First-principles data

Formula & Space group & System & Theory & Remark & Result \\
\hline
ordered InSe0.5S0.5 & - & 2D slab, in-plane ε_xx = ε_yy = +1.2% & HSE06@PBE & doubtful & electron affinity 4.37 eV \\
TaVN2 & P-6m2 & - & DFT (PBEsol) & without LO-TO splitting & highest zone-center phonon 652 cm⁻¹ \\
ordered Ga0.5Al0.5 & R-3m & sheared by +3% between the [1-100] and [0001] axes & DFT (PBE) & - & density of states within about 0.2 eV of the Fermi level 0.410 states/eV per atom; mean Fermi velocity 14.18 10⁵ m/s; energy relative to the unstrained cell 0.588 meV/atom; shear stress 0.201 GPa \\
Cd3Ga2O6 & R3m & ε_[11-20] = +3%, uniaxial & DFT (PBEsol) & - & energy relative to the unstrained cell 0.833 meV/atom; uniaxial stress, positive in tension 0.790 GPa \\
Cu2AsBr & P3m1 & -3% uniaxial strain along [11-20] & SevenNet-0 (machine-learned potential) & - & energy relative to the unstrained cell 0.522 meV/atom; uniaxial stress, positive in tension -0.291 GPa \\
alpha-Sr2VO4 & - & (110) plane strained biaxially by +1.5%, remaining dimensions unchanged & r2SCAN meta-GGA & - & magnetic moment 0.14 μB per atom \\
2H-WSe2 & P63/mmc & +3% biaxial strain in the (0001) plane, other dimensions held & GFN1-xTB (tight binding) & - & lowest optical phonon at the zone centre (negative if imaginary) 18.67 cm⁻¹ \\
AlB5N6 & Cm & - & DFT-LDA & - & shortest distance from B to its first shell of neighbours 1.489 Å; longest distance from B to its first shell of neighbours 1.628 Å \\
CuPt-ordered GaP0.5As0.5 & R3m & (0001) plane strained biaxially by +2.25%, remaining dimensions unchanged & DFT (PBE) & - & electron effective mass 0.03 electron masses \\
TiMoTe4 & P-6m2 & ε_[1-100] = -1%, uniaxial & rev-vdW-DF2 & - & mean transverse strain 0.336 % \\
ordered CdSe0.5Te0.5 & P3m1 & - & PBE+D3 & - & calculated band gap 0.26 eV \\
CsBa2PI2 & P-6m2 & sheared by +3.38% between the [0001] and [11-20] axes & r2SCAN meta-GGA & - & lowest optical phonon at the zone centre (negative if imaginary) 33.54 cm⁻¹ \\
Sr2MgIrO6 & Fm-3m & ε_biax = -1.2% in the (001) plane & PET-OMat-S (machine-learned potential) & not the ground state & energy relative to the unstrained cell 2.985 meV/atom; mean in-plane stress, positive in tension -3.245 GPa \\
Ru7Ir3 & P3m1 & +1.12% shear strain between [11-20] and [1-100] & DFT (PBEsol) & - & density of states within about 0.2 eV of the Fermi level 0.798 states/eV per atom; energy relative to the unstrained cell 1.226 meV/atom; shear stress 2.540 GPa \\
GeOSe & P4/nmm & fixed ZrOSe cell & DFT (PBE) & - & calculated band gap 0.00 eV \\
TiMoN2 & P-6 & - & r2SCAN meta-GGA & - & lattice constant a 5.078 Å; lattice constant c 5.664 Å; density 6.769 g/cm³; mean distance to the nearest neighbour 2.007 Å; shortest distance from Ti to its first shell of neighbours 1.950 Å; longest distance from Ti to its first shell of neighbours 2.127 Å \\